Compound & Symmetry & Case & Functional & Result \\
\hline
AlSb & F-43m & Cd on Al's site at the Sb core of the 90° Shockley partial, Burgers vector 1/6⟨112⟩, line along ⟨110⟩, glide plane (111), core structure: glide set, with the double-period reconstruction, one defect per 17.5 Å of line & DFT-r2SCAN & distance between cadmium and its closest atom in the bulk, charge -1 2.77 Å; Löwdin charge of Cd in the bulk, charge state -1 1.20 e \\
indium phosphide (InP) & F$\bar{4}$3m, No. 216 & Cd_In substitutional defect at a 30° Shockley partial with In core, Burgers vector 1/6⟨112⟩, line along ⟨110⟩, glide plane (111), core structure: glide set, with its core atoms paired along the line, one defect per 16.7 Å of line & DFT-r2SCAN & nearest-neighbor distance of Cd at the dislocation core, charge state +1 2.47 Å; q_Löwdin(Cd) at the dislocation core, defect charge q = +1 1.23 e; distance r from the core center, most stable site, charge state +1 0.8 Å; excess Voronoi volume of its most stable site in the clean dislocation core, for charge state +1 4.2 % \\